Simulation summary

formula  symmetry  method  result
Y6RuI10  P-1  r2SCAN+rVV10  average Bader volume of Y 17.1 Å^3; average Bader volume of Ru 38.2 Å^3; average Bader volume of I 48.2 Å^3
orthorhombic MnRuAl12  No. 38  r2SCAN  average Bader volume of Mn 29.2 Å^3; average Bader volume of Ru 38.0 Å^3; average Bader volume of Al 12.2 Å^3
monoclinic NaTl2YBr6  No. 14  r2SCAN+rVV10  average Bader volume of Na 9.4 Å^3; average Bader volume of Tl 31.7 Å^3; average Bader volume of Y 14.6 Å^3; average Bader volume of Br 39.0 Å^3
tetragonal Sr2YCu3O6  No. 123  r2SCAN+U  average Bader volume of Sr 17.7 Å^3; average Bader volume of Y 11.7 Å^3; average Bader volume of Cu 13.8 Å^3; average Bader volume of O 12.8 Å^3
MnPd2Au6  C2/m  r2SCAN  average Bader volume of Mn 10.8 Å^3; average Bader volume of Pd 15.8 Å^3; average Bader volume of Au 17.9 Å^3
monoclinic Y3SiTe2  No. 15  r2SCAN+rVV10  average Bader volume of Y 16.7 Å^3; average Bader volume of Si 36.4 Å^3; average Bader volume of Te 39.9 Å^3
tetragonal CaTi2Ir2  No. 139  r2SCAN  average Bader volume of Ca 13.6 Å^3; average Bader volume of Ti 11.0 Å^3; average Bader volume of Ir 30.7 Å^3
rhombohedral BaSrPdAl  No. 160  r2SCAN+rVV10  average Bader volume of Ba 43.2 Å^3; average Bader volume of Sr 40.0 Å^3; average Bader volume of Pd 38.5 Å^3; average Bader volume of Al 22.2 Å^3
AcAg2InF8  P2/m  r2SCAN  average Bader volume of Ag 19.4 Å^3; average Bader volume of In 11.4 Å^3; average Bader volume of Ac 21.4 Å^3; average Bader volume of F 13.9 Å^3
C10H13CuN3O7  P-1  r2SCAN+rVV10  average Bader volume of N 13.1 Å^3; average Bader volume of H 3.6 Å^3; average Bader volume of Cu 10.5 Å^3; average Bader volume of C 8.9 Å^3; average Bader volume of O 17.2 Å^3
monoclinic Li3PmTb2S6  No. 12  r2SCAN  average Bader volume of Li 4.0 Å^3; average Bader volume of Pm 17.8 Å^3; average Bader volume of Tb 15.8 Å^3; average Bader volume of S 31.8 Å^3
orthorhombic BaLaAuTe3  No. 62  r2SCAN+rVV10  average Bader volume of Ba 28.5 Å^3; average Bader volume of La 22.8 Å^3; average Bader volume of Au 26.9 Å^3; average Bader volume of Te 41.2 Å^3
hexagonal Ca2MgCu3  No. 194  r2SCAN  average Bader volume of Ca 14.7 Å^3; average Bader volume of Mg 9.6 Å^3; average Bader volume of Cu 25.8 Å^3
monoclinic Y3Pd2Ga4  No. 12  r2SCAN  average Bader volume of Y 15.7 Å^3; average Bader volume of Pd 24.9 Å^3; average Bader volume of Ga 20.9 Å^3
trigonal Pd31Si12  No. 150  r2SCAN  average Bader volume of Pd 15.6 Å^3; average Bader volume of Si 10.7 Å^3
tetragonal MnNiCu2  No. 139  r2SCAN  average Bader volume of Mn 10.7 Å^3; average Bader volume of Ni 12.4 Å^3; average Bader volume of Cu 12.0 Å^3